Simulation summary

Calculations on AsGaS2Te (space group Imm2) with DFT (PBEsol) yield an energy of formation of -0.13 eV/atom.
With r2SCAN meta-GGA, we obtain for Nb3SnPb2O9 (space group P-3m1) an energy of formation of -2.12 eV/atom.
Calculations on AgMo (space group Pm-3m) with MACE-MPA-0 (machine-learned potential) yield an energy of formation of 0.96 eV/atom.
Calculations on HgCdS2 (space group R3m) with r2SCAN meta-GGA (remark: doubtful) yield an energy of formation of -0.49 eV/atom.
With DFT (PBE), we obtain for In2ClBr (space group Amm2) an energy of formation of -0.80 eV/atom.
Calculations on Ni5Zn4Ga (space group P4/m) with DFT (PBE) yield an energy of formation of -0.28 eV/atom.
With DFT (PBE), we obtain for Zr3PbC2Ge2 (space group Cmm2) an energy of formation of 0.13 eV/atom.
With PET-OMAD-S (machine-learned potential), we obtain for ZrSi2CGe2 (space group Cm) an energy of formation of 0.11 eV/atom.